Calculated properties

crystal  space group  theory  remark  energy of formation [eV/atom]
ZrSn2Se6  R-3  r2SCAN+D3(BJ)  -  -0.75
Pt4Cu3Al  C2/m  hybrid DFT (HSE06)  doubtful: it includes the strain energy of another functional's geometry  -0.55
ScAg3AsPO8  Cm  vdW-DF-cx  -  -1.66
Ti4Nb4Ir  I4/mmm  DFT (r2SCAN)  -  -0.24